Computed values

| compound | system | functional | remark | result |
|---|---|---|---|---|
| w-AlN | boron-magnesium pair (B_Al–Mg_Al), charge 0, spin 1/2, about Cs symmetry, nucleus: N with 4 Al at 1.88 to 1.89 Å, 2.9 Å from the atom with the most spin, mean of 2 alike | DD-PBE0 on HSE06 geometries | - | isotropic ¹⁴N hyperfine coupling a 3.61 MHz; axial ¹⁴N hyperfine coupling b (A∥ = a + 2b) 2.26 MHz; quadrupole coupling eQVzz/h of ¹⁴N -0.15 MHz; net spin on the atom (in its Voronoi cell) 0.038 electrons |
| h-BN | magnesium-oxygen pair (Mg_B–O_N), at the measured lattice, charge -1, spin 1/2, about Cs symmetry, nucleus: N with 3 B at 1.45 to 1.50 Å, 4.05 Å from the atom with the most spin, mean of 2 alike | r²SCAN on HSE06 geometries | in a test radical the isotropic part was over 25% off the all-electron value | isotropic ¹⁴N hyperfine coupling a 1.31 MHz; axial ¹⁴N hyperfine coupling b (A∥ = a + 2b) 0.20 MHz |